DFT results

Formula; System; Theory; Remark; Result
OH/NH-terminated β-Si₃N₄(0001) (6.0 OH/nm², 6.0 NH/nm²); etch step (*N)2(*NH)SiF + HF(g) → (*N)(*NH)SiF2 + *NH (HF breaking the Si-N back bond (to *N)), cell area 1.50 nm²; RPBE//r2SCAN+rVV10; "not checked against measurements; the surface is metastable, as it has a lower form"; E_ads = E(surface + reactant) − E(surface) − E(reactant) -0.30 eV
non-passivated silicon(111)-(2×2) bearing adatoms and rest atoms; etch step CF3I(g) → CF3 (on 1 Si) + I (on 1 Si) (CF3I breaking its C-I bond), 1.54 nm² supercell; rev-vdW-DF2//r2SCAN+rVV10; not checked against measurements; "E_ads of the reactant prior to reaction (more negative = stronger binding) -0.56 eV; reaction energy ΔEr from the isolated reactants to the product -2.90 eV"
Ge(100)-2×1 with both atoms of every dimer capped by a single H; reaction Ge-H* + Ta(NMe2)5 → Ge-NMe2* + TaH(NMe2)4 (ligand's swap with surface hydrogen), 1.28 nm² supercell; ωB97M-V//r2SCAN+rVV10; not checked against measurements; "adsorption energy before reaction, E(adsorbed) − E(separated) -1.00 eV; E(separated products) − E(separated reactants) 0.43 eV; reaction energy to the adsorbed product state, referenced to the separated reactants, before desorption -0.40 eV; energy needed to release the adsorbed product into the gas phase 0.83 eV"
α-cristobalite SiO2(101) with 4.9 single silanols per nm²; reaction O-H* + MnCp2 → O-Mn(C5H5)* + CpH (first ligand exchange), 1.63 nm² cell; HSE06-D3(BJ)//r2SCAN+rVV10; not checked against measurements; "adsorption energy before reaction, E(adsorbed) − E(separated) -0.56 eV; E(separated products) − E(separated reactants) -0.49 eV; best-site reaction energy including product desorption, from separated reactants to separated products (best of the sites found) -0.69 eV; reaction energy to the adsorbed product state, referenced to the separated reactants, before desorption -1.12 eV; energy needed to release the adsorbed product into the gas phase 0.63 eV"
bare (11̄02)-oriented α-Al₂O₃ surface; etch step CHF3(g) → CHF2 (on 1 Al and 1 O) + F (on 1 Al) (CHF3 breaking its C-F bond), cell area 1.22 nm²; RPBE//r2SCAN+rVV10; not checked against measurements; "E_ads = E(surface + reactant) − E(surface) − E(reactant) 0.12 eV; energy of the product state with respect to the non-interacting reactants -0.96 eV"
clean GaN (101̄0) facet; "reaction AlCl3(g) → AlCl2* + Cl* (dissociative adsorption; AlCl2 goes to the N atom and Cl to the Ga atom) at two top atoms that face each other across a trough (bare Ga and bare N), 1.32 nm² supercell"; RPBE//r2SCAN+rVV10; not checked against measurements; "adsorption energy before reaction, E(adsorbed) − E(separated) -2.00 eV; overall reaction energy, from the separated reactants to the product -1.90 eV"